We ran r2SCAN on P at the (11-22)[1-100] symmetric tilt grain boundary in hcp Ru (substituting on the most compressed Ru site, one solute atom per 0.95 nm²) (remark: this method missed its lab check) and found that its solute binding energy relative to a substitutional site in bulk Ru, negative if bound is -0.13 eV.